According to hybrid DFT (HSE06), interstitial vanadium (V, which isn't a vacancy) in diamond cubic Si (Fd-3m) (charge +1, spin 2, about D2d symmetry, nucleus: Si with 4 Si at 2.33 to 2.41 Å and 1 V at 2.48 Å, 2.48 Å from the atom with the most spin, mean of 4 alike) (remark: the ground state is unsure; the isotropic part lacks core polarization) has an isotropic ²⁹Si hyperfine parameter A_iso of 10.8 MHz and an anisotropic HF interaction constant b for ²⁹Si (defined by A∥ = a + 2b) of -1.65 MHz.

According to DD-PBE0 on HSE06 geometries, the O_C–O_C center in 4H-SiC (4H polytype, charge -1, spin 1/2, on the hexagonal site of C and the hexagonal site of C, about C1 symmetry, nucleus: Si with 3 C at 1.94 to 1.98 Å and 1 Si at 2.35 Å, 2.9 Å from the atom with the most spin) (remark: the isotropic part lacks core polarization) has an isotropic ²⁹Si hyperfine parameter A_iso of -10.3 MHz and an anisotropic HF interaction constant b for ²⁹Si (defined by A∥ = a + 2b) of -7.50 MHz.